Calculated properties

At the DFT (r2SCAN) level, covellite CuS (P63/mmc) shows a *OH adsorption energy ΔE from r2SCAN of 0.79 eV.
At the DFT (r2SCAN) level, the Tb6ThSe8(100) surface (Fm-3m, no. 225) (slab: large) shows a *OH adsorption energy ΔE from r2SCAN of -2.48 eV.